Calculated properties

Mo2S2SeTe (space group P3m1), -1.2% biaxial strain in the (0001) plane by HSE06 → computed min. direct gap 0.883 eV
Pt2CoNiSi4 (platinum cobalt nickel silicide) (space group #6), on the lattice of Pt2PdNiSi4 by LDA → average DOS within approximately ±0.2 eV of the Fermi level 0.312 states/eV per atom
ZrTa5C6 (space group P-3m1) by r2SCAN → length of lattice vector a 3.181 Å, lattice parameter c 15.60 Å, volumetric mass density 12.98 g/cm^3, mean distance to the closest neighbouring atom 2.238 Å, shortest C–neighbor distance in the first coordination shell 2.222 Å, maximum first-shell bond length around carbon 2.320 Å
Mo-Ni compound MoNi (space group #166) by EAM (force field) → lowest zone-center optical phonon frequency (negative if imaginary) 93.30 cm⁻¹
InGaP2 (indium gallium phosphide) (space group #156), +2% uniaxial strain along [0001], other dimensions held by CHGNet 0.3.0 (machine-learned potential) → energy difference ΔE with respect to the unstrained lattice 2.707 meV atom⁻¹, uniaxial tensile stress (negative in compression) 1.786 GPa
SrPbZrHfO6 (space group #82) by WC (remark: doubtful: it includes the strain energy of another functional's geometry) → ΔH_f -3.0 eV/atom
delta′-Ti2N, -3% biaxial strain in the (001) plane by PET-OMAD-S (machine-learned potential) → energy difference ΔE with respect to the unstrained lattice 33.31 meV atom⁻¹, average of the two in-plane principal stresses (tension taken as positive) -15.73 GPa
HfSn3O8 (hafnium tin oxide) (space group #115) by HSE06+D3(BJ)-ATM → computed min. direct gap 2.659 eV